Calculated properties

crystal & space group & system & method & remark & result \\
\hline
bare (001) surface of monoclinic HfO$_{2}$ & - & C atom (bonded to H and 2 C) of intact adsorbed hexafluoroacetylacetone (enol), adsorbate coverage of 0.95 per nm² & PBEsol ΔSCF on r2SCAN+rVV10 geometries & not checked against measurements; the surface is metastable, as it has a lower form; at best metastable, as a reacted form is lower; a bond of the surface opens & ΔE$_{B}$(C 1s) relative to C bound to H and 2 C in gaseous H(hfac) -1.38 eV \\
Ta$_{5}$N$_{6}$ & P6$_{3}$/mcm & one C atom captured by the Ta monovacancy, the lowest of the inequivalent Ta sites, C next to 1 N, host N/Ta displaced off the lattice sites, including the vacancy's formation, C taken from CH4 with release of H2, removed Ta referred to the pure element & PBEsol on rescaled r2SCAN geometries & not checked against measurements; the real crystal is probably full of vacancies, unlike this ideal one; a site further from the vacancy may bind it more & E$_{sol}$ (no ZPE) 6.43 eV; impurity solution energy after r2SCAN zero-point correction 5.92 eV \\
Si-I & - & ($\mathrm{Si_{i}}$–$\mathrm{Pt_{Si}}$) defect complex, M$_{tot}$ = 1 μ_B at q = +1, M$_{tot}$ = 0 μ_B at q = 0 & DD-r2SCAN & it has rearranged away from the named sites; from an extrapolated curve; such barriers missed their lab check, and real ones can be far lower & classical barrier to hole trapping by the defect in charge state 0, from configuration-coordinate curves 0.00 eV; Marcus barrier for valence-band hole capture by the 0 charge state 0.01 eV \\
amorphous SiBCN with 8 at.% H (Si$_{28}$B$_{24}$N$_{54}$C$_{8}$H$_{10}$ model) & - & reaction B-N + CH3OH → B-OCH3 + H-N of one molecule with one B-N bond, at one 1.47 Å B–N bond chosen for a low-energy product, with the attacked B bonded to 3 N and the leaving N bonded to 3 B at 96° and 118° to the bond, in the product & r2SCAN+rVV10 & the glass is a bond-switching model; the molecule splits at another bond first; the attacked bond doesn't fully break & B···N separation of the attacked centre and the leaving atom 1.67 Å; r(B_attacked–O_molecule) 1.45 Å; distance between the O of the molecule and the transferred H 2.89 Å; distance of the transferred hydrogen atom from the leaving nitrogen atom 1.03 Å \\
interstitial C near the interface of SiO2 on the polar faces of 4H-SiC (model 3) & - & 5.4 Å into the 4H-SiC from interface 2, the C face, (000-1), of 4H-SiC against SiO2, bonded to 1 C + 2 Si at charge +2, bonded to 4 Si at charge -2 & DFT-HSE06 & one site in one model & total spin moment in charge state +1 1 μB; nearest-neighbor distance of the C atom, to C, charge state +1 1.303 Å; IAO atomic charge of C for the defect in charge state +1 -0.51 e; largest atomic Hirshfeld spin population, on C, charge state +1 0.37 μB \\
ZnGaInO$_{4}$ & P2/m & ($\mathrm{Si_{Ga}}$–$\mathrm{N_{O}}$) defect complex, cation-ordered cell, O site with 2 Ga + 2 Zn neighbours and average bond length 2.03 Å, M = 1 μB at charge +3, M = 0 μB at charge +2 & HISS + one-dimensional multiphonon theory with HSE06 coupling & the pair isn't bound at some charges; such values missed their lab check badly, and real capture can be far faster & direct NMP electron capture cross section, 300 K, charge state +3 2.8e-15 cm² \\
Pca21 HfO$_{2}$ with Se replacing 3.12% of the anions & - & Hf$_{32}$O$_{62}$Se$_{2}$ supercell, zero stress & DFT-PBEsol & not checked against measurements & ε$_{∞}$ (mean) 5.47 \\
AlN & P6$_{3}$mc & As_N at an a-type edge threading dislocation, Burgers vector 1/3⟨11-20⟩, line along [0001], glide plane (1-100), core structure: 4 ring, one defect per 10.0 Å of line & DFT-r2SCAN & - & distance between As and its closest neighboring atom at the core, charge 0 2.42 Å; Löwdin charge on As at the dislocation core in charge state 0 -0.41 e; distance from the dislocation core center to the most stable site, q = 0 0.5 Å; percentage excess in Voronoi volume, in the pristine core, at its preferred site in charge state 0 16.3 % \\
amorphous In-Ga mixed oxide with a molar In-to-Ga ratio of 1:5 & - & O atom (neighbours Ga at 1.84 Å (which has 4 O), Ga at 1.92 Å (5 O), Ga at 2.01 Å (6 O); 2.8 Å from the defect) at an O vacancy holding one H (charge -1; as H on metal; the missing O was bonded to 3 Ga; nearest metals Ga at 1.9 Å, Ga at 2.1 Å, Ga at 2.2 Å, Ga at 3.2 Å and Ga at 3.3 Å) & HSE06 on r2SCAN geometries & such values missed their lab check; a learned potential made the glass; metals trap two of the electrons, and in HSE06 such forms are almost never as stable as charge +1 & ¹⁷O NMR quadrupolar coupling parameter C_Q 4.72 MHz; quadrupole asymmetry parameter η 0.52 \\
Mo diffusion along the Σ3(111)[1$\bar{1}$0] symmetric tilt GB in fcc Ir & - & - & RPBE & the same calculation in r2SCAN missed its lab check & Mo–V pair migration energy along [1$\bar{1}$0] (Ir sites) 2.52 eV; Mo–V pair migration energy along [11$\bar{2}$] (Ir sites) 2.52 eV \\
Ga$_{2}$O$_{3}$ (amorphous) & - & O atom (bonded to 3 Ga; 3.00 Å from the defect) at interstitial H (charge -1; as H on metal; nearest metals Ga at 1.5 Å, Ga at 2.5 Å, Ga at 2.8 Å, Ga at 3.2 Å and Ga at 3.4 Å) & HSE06 on r2SCAN geometries & such values missed their lab check; a learned potential made the glass; usually not the lowest form at this charge & ¹⁷O NMR quadrupolar coupling parameter C_Q 3.61 MHz \\
oxygen vacancy near the interface between a HfO$_{2}$/SiO$_{2}$ stack and Si$_{0.75}$Ge$_{0.25}$(001) strained to the silicon lattice & - & d = 1.3 Å from interface 1 (upper Si$_{0.75}$Ge$_{0.25}$(001)/a-SiO$_{2}$ interface) into amorphous SiO$_{2}$, coordinated by 2 Si & TASK & one site in one model; shallow levels aren't counted & charge state stable throughout the band gap of Si$_{0.75}$Ge$_{0.25}$ 0.00 e \\
dimerized Ge(100)-(2×1) surface with one Cl per dimer atom, after 1.6 O/nm² are adsorbed & - & in-plane supercell area: 1.28 nm2 & HSE06//r2SCAN+rVV10 & a rebuilt layer, which a real surface needn't reach; r2SCAN+rVV10 missed its lab check on level shifts & VBM of the upper half of the slab vs. vacuum -6.67 eV; conduction band edge of the slab's upper half on the absolute (vacuum) scale -4.98 eV \\
rutile TiO$_{2}$ with 1 Ti replaced by In and 1 interstitial lithium in a supercell of 16 formula units & - & lowest-energy arrangement identified, unstressed, P1, a ≤ b in the ideal rutile setting, single-domain constant-strain response at 0 K & r2SCAN+rVV10 with PBEsol's Born charges and ε∞ & this method missed its lab check; the rutile cell can't hold a distortion that may lower it; undoped rutile TiO2 comes out much too soft & minimum eigenvalue of the total (electronic + ionic) dielectric tensor 101; middle eigenvalue of ε$_{static}$ 170; ε$_{static}$ (largest eigenvalue) 181 \\
Si–O bond cleavage in Si(OH)F$_{2}$-OSiH$_{3}$ (a cluster model of SiO$_{2}$) by HF in aqueous solution & - & no further explicit waters, etchant at 1 mol/L, associative path & ωB97M-V/SMD//B3LYP-D4 & this method missed its lab check; in ωB97M-V/SMD it lies below a neighboring minimum, so is no barrier from that side & free energy of the third transition state (Si-O bond breaking) with respect to the isolated reactants at 25 °C 15.5 kJ mol⁻¹ \\
zinc blende InP & F$\bar{4}$3m & $\mathrm{As_{In}}$, charge +1, spin 1/2, about Td symmetry, nucleus: As with 4 P at 2.45 to 2.47 Å, part of the defect, 2.45 Å from the atom with the most spin & r2SCAN on HSE06 geometries & the isotropic part lacks core polarization; in a test radical the isotropic part was over 25% off the all-electron value & isotropic hyperfine coupling to arsenic-75 3013 MHz; ⁷⁵As anisotropic hyperfine constant b (A∥ = a + 2b) 0.00 MHz \\
TaN & P$\bar{6}$2m & Y in solid solution, chemical-potential range limited by precipitation of the pure elements or by vacancies forming spontaneously, without other compounds as competing phases & RPBE on r2SCAN geometries & the same calculation in r2SCAN missed its lab check; may not be converged with the cell's size; this route is in doubt & equilibrium activation energy Q for diffusion via Ta vacancies in the Ta-rich limit, measured from its lowest-energy site 5.87 eV; N-rich equilibrium activation enthalpy of diffusion via V_Ta, with its most stable site as the zero of energy 3.91 eV \\
the reaction H2O* → OH* + H* on Ru(0001) precovered with 1.3 dmpd per nm² & - & 1.59 nm² cell, dmpd: 2,4-dimethylpentadienyl & harmonic transition-state theory on RPBE//rev-vdW-DF2 & any barrier to entering the layer is left out & log10(s$_{r}$) at 300 °C, with s$_{r}$ the reactive sticking coefficient without blocking by the layer -7.5 \\
wurtzite InN & P63mc & As on N's site, neutral, 1e20 defects/cm³ & r2SCAN + T-matrix and Boltzmann transport & this method missed its lab check & mode-averaged phonon scattering rate at 0.5 THz due solely to defect-induced mass disorder 0.0057 ns⁻¹; mode-averaged phonon scattering rate at 1 THz due solely to defect-induced mass disorder 0.096 ns⁻¹; mode-averaged phonon scattering rate at 1.5 THz due solely to defect-induced mass disorder 0.54 ns⁻¹; mode-averaged phonon scattering rate at 2 THz due solely to defect-induced mass disorder 2.2 ns⁻¹; mode-averaged phonon scattering rate at 3 THz due solely to defect-induced mass disorder 8.6 ns⁻¹; mode-averaged phonon scattering rate at 4 THz due solely to defect-induced mass disorder 5.1 ns⁻¹ \\
O₂Si≡Si• centre near the SiO$_{2}$/Si(001) interface, model 2 & - & 0.9 Å into the amorphous SiO2 from interface 1, total charge 0, reaction: Si-H + H2S → Si-SH + H2 & HSE06 + transition-state theory with a kT/h prefactor & one path at one site in one model; not checked against measurements & common logarithm of the forward rate coefficient in s⁻¹, with zero-point correction, at 125 °C -7.7; common logarithm of the forward rate coefficient in s⁻¹, with zero-point correction, at 400 °C 1.0; common logarithm of the zero-point-corrected back-reaction rate in s⁻¹ at 125 °C -3.1; common logarithm of the zero-point-corrected back-reaction rate in s⁻¹ at 400 °C 3.7 \\
the aqueous cleavage of the Zr-N bond of ZrF3-NHZr(OH)3 (a cluster model of the oxidised surface of a nitride of Zr) by water & - & 3 further explicit waters, in pure water, hydrolysis & ωB97M-V/C-PCM//B3LYP-D4 & this method missed its lab check; includes the metal's uptake of water; the metal may hold too few waters; forms with a further bridge, which can be much lower, were left out & free energy barrier to Zr–N bond breaking measured from the isolated reactants at 25 °C -156.3 kJ mol⁻¹ \\
SiCl$_{4}$_ad on the CoSi(100) facet terminated by both Co and Si and already bearing CH$_{2}$CHCH$_{2}$ at a surface density of 3.4 nm⁻² & - & periodic surface cell of 1.17 square nanometres & optB88-vdW//rev-vdW-DF2 & the same calculation in rev-vdW-DF2 missed its lab check on clean surfaces & E$_{ad}$ (negative = bound) -0.55 eV \\
reaction Ni(tmeda)Cl2* → Ni(tmeda)Cl* + Cl* on Ni/Si-terminated NiSi(111) precovered with 2.6 H per nm² & - & 1.54 nm² cell, tmeda: tetramethylethylenediamine & rev-vdW-DF2 & - & d(Ni–Cl) at the transition state for the bond being cleaved 3.23 Å; ν‡ (magnitude of the imaginary frequency, fixed slab) 43 1/cm; Bader charge on the adsorbate in the transition state (net) -0.61 e; ΔE$_{ZPE}$‡ for the forward reaction 0.00 eV \\
interstitial Ir atom in densified a-SiO$_{2}$ & - & in charge state 0, mean value across supercells & r2SCAN+rVV10 on r2SCAN geometries & not checked against measurements; the glass is a bond-switching model & activation barrier for moving 10 Å from the ground-state site 2.04 eV \\